DFT results

| Crystal | Symmetry | Case | Functional | Result |
|---|---|---|---|---|
| Bi3AsS6 | R3m | - | r2SCAN+D3(BJ) | conduction-band effective mass 0.33 m0 |
| CaSnSe2 | R-3m | - | PET-OMat-S (machine-learned potential) | formation energy -1.2 eV atom⁻¹ |
| SrLaAu2P2 | P-3m1 | - | DFT (LDA) | V/N 22 Å³ per atom |
| InB4PSb3As | P1 | - | DFT (PBEsol) | harmonic mean of the directional hole effective masses 0.220 m0; Hill shear modulus 73.16 GPa; modulus of elasticity (Hill average) 176.2 GPa; highest zone-center phonon frequency of the computed cell 654.9 cm^-1; enthalpy of mixing ΔH_mix from the I-4 end members InB4PSb4 and InB4PAs4 15.55 meV/atom; Poisson's ratio (Hill) 0.204 |
| ordered In0.5Ga0.5N | P-4m2 | at 10 GPa | DFT (r2SCAN) | unit-cell parameter a 3.283 Å; unit-cell parameter c 4.717 Å; volumetric mass density 6.941 g/cm^3; average nearest-neighbour interatomic distance 1.983 Å; smallest first-neighbour distance of nitrogen 1.941 Å; distance from N to its farthest first-shell neighbor 2.109 Å |
| In5Sb3Se3 | Pmm2 | - | DFT (PBEsol) | Hill shear modulus 10.64 GPa; modulus of elasticity (Hill average) 27.75 GPa; Poisson's ratio (Hill) 0.304; longitudinal wave velocity of the polycrystalline aggregate 2.668 km s⁻¹; polycrystalline shear wave velocity 1.417 km s⁻¹; Debye temperature from elastic wave velocities 146.2 K |
| TiNi4Pt | F-43m | - | r2SCAN+rVV10 | calculated electronic band gap 0.0 eV |
| ordered Hf0.75Ti0.25Se1.25Te0.75 | P3m1 | - | r2SCAN+rVV10 | V/N 26 Å³ per atom |